Simulation summary

olivine-type Mg$_2$SiS$_4$; r2SCAN's bands fitted to HSE06's (with spin-orbit coupling); HSE06+SOC band gap of the bands used: 4.03 eV
AgGaGeS$_4$ in P1; r2SCAN's bands fitted to HSE06's (with spin-orbit coupling); HSE06+SOC band gap of the bands used: 2.64 eV
ZrGeTe$_4$ in Cmc2$_1$; r2SCAN's bands fitted to HSE06's (with spin-orbit coupling); HSE06+SOC band gap of the bands used: 0.44 eV
GaO in Imm2; r2SCAN's bands fitted to HSE06's (with spin-orbit coupling); HSE06+SOC band gap of the bands used: 2.82 eV
Mg2CdO3 in P-3m1; r2SCAN's bands fitted to HSE06's (with spin-orbit coupling); HSE06+SOC band gap of the bands used: 3.64 eV
Sr3Ga2O6 in I4/mmm; r2SCAN's bands fitted to HSE06's (with spin-orbit coupling); HSE06+SOC band gap of the bands used: 2.85 eV
ordered Mg$_{0.25}$Zn$_{0.75}$S in P-43m; r2SCAN's bands fitted to HSE06's (with spin-orbit coupling); HSE06+SOC band gap of the bands used: 3.60 eV
LiInO$_2$ in I4$_1$/amd; r2SCAN's bands fitted to HSE06's (with spin-orbit coupling); HSE06+SOC band gap of the bands used: 3.39 eV
BiMgO$_3$ in R3; r2SCAN's bands fitted to HSE06's (with spin-orbit coupling); HSE06+SOC band gap of the bands used: 1.97 eV
Cd2ZnTe3 in Cc; r2SCAN's bands fitted to HSE06's (with spin-orbit coupling); HSE06+SOC band gap of the bands used: 1.46 eV
MgCd$_2$O$_3$ in Cmc2$_1$; r2SCAN's bands fitted to HSE06's (with spin-orbit coupling); HSE06+SOC band gap of the bands used: 2.25 eV
MgZn4Se5 in P3m1; r2SCAN's bands fitted to HSE06's (with spin-orbit coupling); HSE06+SOC band gap of the bands used: 2.44 eV
Ca$_2$Bi$_2$Se$_5$ in P-3m1; r2SCAN's bands fitted to HSE06's (with spin-orbit coupling); HSE06+SOC band gap of the bands used: 1.15 eV
Ag$_2$MgGeSe$_4$ in I-4; r2SCAN's bands fitted to HSE06's (with spin-orbit coupling); HSE06+SOC band gap of the bands used: 1.54 eV
HgBeSe2 in I-42d; r2SCAN's bands fitted to HSE06's (with spin-orbit coupling); HSE06+SOC band gap of the bands used: 1.79 eV
AgCdInS$_3$ in Cm; r2SCAN's bands fitted to HSE06's (with spin-orbit coupling); HSE06+SOC band gap of the bands used: 1.25 eV
CuGaSeS in Cc, temperature: 300, bands: hse06, carriers: electrons, doping: 19; r2SCAN's bands fitted to HSE06's (with spin-orbit coupling); HSE06+SOC band gap of the bands used: 1.73 eV
CdAlSbTe in R3m, temperature: 600, bands: hse06, carriers: electrons, doping: 19; r2SCAN's bands fitted to HSE06's (with spin-orbit coupling); HSE06+SOC band gap of the bands used: 1.52 eV
Al2TeSe2 in I41md; r2SCAN's bands fitted to HSE06's (with spin-orbit coupling); HSE06+SOC band gap of the bands used: 3.14 eV
chalcopyrite CuGaTe$_2$, temperature: 600, bands: hse06, carriers: holes, doping: 19; r2SCAN's bands fitted to HSE06's (with spin-orbit coupling); HSE06+SOC band gap of the bands used: 1.13 eV
ZnAlSbTe in R3m; r2SCAN's bands fitted to HSE06's (with spin-orbit coupling); HSE06+SOC band gap of the bands used: 1.81 eV
AgZnGaSe$_3$ in C222$_1$, temperature: 600, bands: hse06, carriers: electrons, doping: 19; r2SCAN's bands fitted to HSE06's (with spin-orbit coupling); HSE06+SOC band gap of the bands used: 1.49 eV
chalcopyrite BeSnP$_2$; r2SCAN's bands fitted to HSE06's (with spin-orbit coupling); HSE06+SOC band gap of the bands used: 1.61 eV
ottemannite Sn$_2$S$_3$ in Pnma, temperature: 300, bands: hse06, carriers: electrons, doping: 19; r2SCAN's bands fitted to HSE06's (with spin-orbit coupling); HSE06+SOC band gap of the bands used: 1.05 eV